Computed values

Q: What does VASP (mBJ) give for a 0.7-µm-thick Al3InP4 layer doped at 1 × 10¹⁵ cm⁻³ (remark: an upper limit)?
A: The log₁₀ of the tunnelling current density Jt at the breakdown voltage is -20 A/cm².

Task: estimate the VASP (mBJ) result for a 0.92-µm-thick Ga3InP4 layer doped at 1 × 10¹⁵ cm⁻³ (remark: an upper limit).
Answer: log₁₀ of the tunnelling current density Jt at the breakdown voltage -20 A/cm²

Task: estimate the Band-to-band tunnelling model with HSE06 gap and PBE momentum matrix elements result for 2H-GaN (thickness 20 µm, doping 4e15 cm⁻³) (remark: an upper limit).
Answer: log₁₀ of the tunnelling current density Jt at the breakdown voltage -20 A/cm²

Q: What does Quantum ESPRESSO (PBE) give for a 2H-C layer 20 µm thick doped at 4×10¹⁵ cm⁻³ (remark: an upper limit)?
A: The log₁₀ of the tunnelling current density Jt at the breakdown voltage is -20 A/cm².

Task: estimate the VASP (mBJ) result for 3C-BN (30 µm thick, doping 2e15 cm⁻³) (remark: an upper limit).
Answer: log₁₀ of the tunnelling current density Jt at the breakdown voltage -20 A/cm²

Q: What does VASP (PBE) give for a cubic (3C) SiC film 6 microns thick with a dopant density of 1 x 10^16 cm^-3 (remark: an upper limit)?
A: The log₁₀ of the tunnelling current density Jt at the breakdown voltage is -20 A/cm².

Q: What does band-to-band tunnelling in the simulated diode, from HSE06-matched PBE bands give for a 0.7-µm-thick Al3InAsP3 layer doped at 1 × 10¹⁵ cm⁻³ (remark: an upper limit)?
A: The log₁₀ of the tunnelling current density Jt at the breakdown voltage is -20 A/cm².

Task: estimate the VASP (mBJ) result for a 0.65-µm-thick GeSi layer doped at 1 × 10¹⁵ cm⁻³ (remark: an upper limit).
Answer: log₁₀ of the tunnelling current density Jt at the breakdown voltage -20 A/cm²

Q: What does VASP (mBJ) give for a 0.65-µm-thick Ga4As3P layer doped at 1 × 10¹⁵ cm⁻³ (remark: an upper limit)?
A: The log₁₀ of the tunnelling current density Jt at the breakdown voltage is -20 A/cm².

Task: estimate the band-to-band tunnelling in the simulated diode, from HSE06-matched PBE bands result for 1.45 µm of Al3GaSb4, doped to 1e15 cm⁻³ (remark: an upper limit).
Answer: log₁₀ of the tunnelling current density Jt at the breakdown voltage -20 A/cm²

Q: What does Band-to-band tunnelling model with HSE06 gap and PBE momentum matrix elements give for 5 µm of 3C-AlGaN2, doped to 1.8e16 cm⁻³?
A: The log₁₀ of the tunnelling current density Jt at the breakdown voltage is -14.5 A/cm².